beta-mercuric chromate by HSE → calculated direct gap E$_g$^dir 2.73 eV, bandgap calculated with spin–orbit coupling (SOC) 2.69 eV
orthorhombic Zr$_2$BaO$_5$ (Cmmm, No. 65) by HSE → calculated direct gap E$_g$^dir 4.54 eV
monoclinic NbCa$_3$O$_5$ (P2$_1$/c, No. 14) by HSE → calculated direct gap E$_g$^dir 2.08 eV, mass per unit volume 4.13 g/cc